Simulation summary

Within WC, the (100) facet of tin germanide Sn$_3$Ge$_2$ in P4/mbm (12.0 Å thin film) (remark: doubtful: it includes the strain energy of another functional's geometry) is found to have a surface formation energy of 0.4 J/m².
Within rigid-ion Morse (force field), the (100) facet of MgSiO$_3$ in C2/m (5.2 Å thin film) is found to have a surface formation energy of 1.2 J/m².